Calculated properties

HSE run on Na₂GeTeO₆ [R3, No. 146] finished: calculated direct gap Eg^dir = 5.15 eV